Calculations on a shorted capacitor of wurtzite Al0.67Sc0.33N (0001) on Pt(111) and under W-ended WN(0001) (8 cation planes thick, ordered alloy with zigzag chains of the rarer cation, fcc Pt and NiAs-type WN strained to fit the film, abrupt single-domain model, polarized away from the top interface, at the interface that the polarization points away from) with r2SCAN+rVV10 (remark: not checked against measurements) yield a density of atomic contacts across the interface between film-side Sc and electrode-side W of 14.5 per nm², a minimum Sc(film)–W(electrode) interatomic distance d_min of 2.71 Å and an average Sc(film)–W(electrode) bond length of 3.18 Å.